{"compound": "antiparallel bilayer of CdI₂-type PbBr₂ with AbC AcB stacking", "system": "stacking notation starts at the bottom, capitals mark anions", "method": "HSE06 on r2SCAN+rVV10 geometries", "remark": "not checked against measurements", "computed band gap [eV]": 3.59}
{"compound": "monoclinic P21/c phase of Hf₀.₅Zr₀.₅O₂ with 3.12 cat.% Sr, a compensating O-vacancy site fraction of 1.56% and an uncompensated one of 1.56%", "system": "zero external stress, random alloy modelled by one Zr₁₆Hf₁₅SrO₆₂ SQS", "method": "PBEsol", "remark": "not checked against measurements", "computed band gap (counting any defect levels) [eV]": 0.97}
{"compound": "a (001) superlattice of rock-salt MgO and ZnO", "system": "3 and 1 cation planes in turn, stress-free, space group P4/mmm", "method": "r2SCAN+rVV10", "remark": "not checked against measurements", "computed band gap [eV]": 3.39}
{"compound": "Mg/Ti co-doped rocksalt Al₀.₇₅Sc₀.₂₅N with 8.33% Mg and 8.33% Ti on the cation sites", "system": "zero external stress, random alloy modelled by one Al₂₈Sc₁₂Ti₄Mg₄N₄₈ SQS", "method": "r2SCAN", "remark": "the same calculation in HSE06 missed its lab check", "computed band gap (counting any defect levels) [eV]": 1.13}
{"compound": "(Si, Ce) co-doped monoclinic ZrO₂ (P21/c) with 3.12% Si and 3.12% Ce on the cation sites", "system": "zero external stress, random alloy modelled by one Zr₃₀SiCeO₆₄ SQS", "method": "HSE06 on r2SCAN+rVV10 geometries", "remark": "not checked against measurements", "computed band gap (counting any defect levels) [eV]": 4.11}
{"compound": "ZrO₂ in the polar orthorhombic Pca2_1 structure with Y replacing 3.12% and Gd replacing 3.12% of the cations, charge-balanced by vacancies on 1.56% of the O sites", "system": "zero external stress, random alloy modelled by one Zr₃₀YGdO₆₃ SQS", "method": "HSE06 on r2SCAN+rVV10 geometries", "remark": "not checked against measurements; 4f levels left out", "computed band gap (counting any defect levels) [eV]": 4.80}
{"compound": "AlN in the layered hexagonal phase constrained to stay flat, with As replacing 2.08% of the anions", "system": "σ = 0, Al₄₈N₄₇As supercell", "method": "PBEsol", "remark": "the same calculation in HSE06 missed its lab check", "computed band gap (counting any defect levels) [eV]": 2.85}
{"compound": "tetragonal P42/nmc Hf₀.₅Zr₀.₅O₂ with Mg and Nb substituting 6.25% and 12.5% of the cations, respectively", "system": "zero external stress, random alloy modelled by one Hf₁₃Zr₁₃Nb₄Mg₂O₆₄ SQS", "method": "HSE06", "remark": "not checked against measurements; the tetragonal cell is distorted, and is tetragonal only on average", "computed band gap (counting any defect levels) [eV]": 4.71}
{"compound": "vacancy-compensated Sc-doped Pca2₁ HfO₂, Sc on 6.25% of cation sites and vacancies on 1.56% of O sites", "system": "-1% biaxially strained (111) film, disorder represented by a single Hf₃₀Sc₂O₆₃ SQS, concerted polarization flip, polar and spacer layers exchanging roles", "method": "HSE06 on r2SCAN+rVV10 geometries", "computed band gap (at the transition state) [eV]": 5.63}
{"compound": "zb-GaN:Mg,W with Mg on 6.25% and W on 2.08% of cation sites", "system": "zero external stress, random alloy modelled by one Ga₄₄Mg₃WN₄₈ SQS", "method": "HSE06 on r2SCAN+rVV10 geometries", "remark": "this method missed its lab check", "computed band gap (counting any defect levels) [eV]": 2.88}
{"compound": "wz-AlN containing Mg and Hf at overall cation-site fractions of 12.5% and 12.5%, with the dopants filling consecutive (0001) cation layers in turn", "system": "mechanically free, Al₃₆Mg₆Hf₆N₄₈ cell, lowest of the unconstrained pathways found for reversing the polarization of 48 formula units", "method": "HSE06 on r2SCAN+rVV10 geometries", "computed band gap (at the transition state) [eV]": 3.55}
{"compound": "vacancy-compensated Y-doped Pca2₁ HfO₂, Y on 6.25% of cation sites and vacancies on 1.56% of O sites", "system": "-1% biaxially strained (111) film, disorder represented by a single Hf₃₀Y₂O₆₃ SQS, concerted polarization flip, polar and spacer layers exchanging roles", "method": "HSE06 on r2SCAN+rVV10 geometries", "computed band gap (at the transition state) [eV]": 5.37}